Formula	Symmetry	Functional	Remark	Debye temperature (elastic) [K]
CuCdAlS3	Cm	PBEsol	-	315.9
Ba5Ga2Bi5	C2/m	PBEsol	-	149.4
Rb3Na2AuSb2	R-3m	PBEsol	-	157.6
HgAlBSnO6	R3	PBEsol	-	264.0
Pd6ZnIn5	C2/m	PBEsol	doubtful: it relaxed to a cell whose proportions differ from the given one's by over 8%	237.1
VMo3N4	P-6m2	PET-OMAD-S (machine-learned potential)	-	665.1
Mg2HgO3	C2/m	MACE-MPA-0+D3(BJ) (machine-learned potential)	-	367.1
NiCu2Al2	Cm	PBEsol	-	402.8